crystal & case & functional & remark & ΔBE(In 3d5/2) vs. the substrate peak [eV] \\
\hline
hydroxylated bixbyite In2O3(111), with 3.4 bridging OH per nm² & surface In atom (bonded to 6 O; 1.7 Å below the adsorbate-free surface's top heavy atom) beside reacted acetylacetone (enol) (split into C5H7O2 (on In) and H (on O)), coverage 0.56 per nm² & PBEsol ΔSCF on r2SCAN+rVV10 geometries & other products may be lower & 0.27 \\